Calculated properties

DFT-PBE predicts that Ag2MnF6 (P-3m1) has a max. atomic moment of 2.40 μ_B, a μ_0M_s of 0.00 T and an energy advantage of parallel spin alignment over the best alternative arrangement of -1 meV per magnetic atom. DFT-r2SCAN gives LiGd2Os (Fm-3m) a max. atomic moment of 7.17 μ_B, a μ_0M_s of 2.01 T, a spin polarization ratio at the Fermi energy (absolute value) of 45 % and an energy advantage of parallel spin alignment over the best alternative arrangement of 11 meV per magnetic atom. DFT-r2SCAN gives TaNi8 (I4/mmm) a max. atomic moment of 0.45 μ_B, a μ_0M_s of 0.29 T, a spin polarization ratio at the Fermi energy (absolute value) of 68 % and an energy advantage of parallel spin alignment over the best alternative arrangement of 12 meV per magnetic atom. r2SCAN+rVV10 gives SrUF6 (P4_2/m) a max. atomic moment of 1.66 μ_B, a μ_0M_s of 0.00 T and an energy advantage of parallel spin alignment over the best alternative arrangement of -1 meV per magnetic atom. r2SCAN+U+rVV10 predicts that Ti3VO6 (C2) (remark: the magnetic order is undecided) has a max. atomic moment of 2.10 μ_B, a μ_0M_s of 0.00 T and an energy advantage of parallel spin alignment over the best alternative arrangement of -1.7 meV per magnetic atom. r2SCAN+U gives AgNiRuO4 (P2/m) a max. atomic moment of 1.58 μ_B, a μ_0M_s of 0.12 T, a spin polarization ratio at the Fermi energy (absolute value) of 95 % and an energy advantage of parallel spin alignment over the best alternative arrangement of -108 meV per magnetic atom. DFT-r2SCAN predicts that Eu2Pd5Cu (P4/mmm) has a max. atomic moment of 6.52 μ_B, a μ_0M_s of 0.00 T, a spin polarization ratio at the Fermi energy (absolute value) of 0.0 % and an energy advantage of parallel spin alignment over the best alternative arrangement of -17 meV per magnetic atom. r2SCAN+rVV10 predicts that LiCu3O4 (C2/m) has a max. atomic moment of 0.55 μ_B, a μ_0M_s of 0.00 T and an energy advantage of parallel spin alignment over the best alternative arrangement of -116 meV per magnetic atom.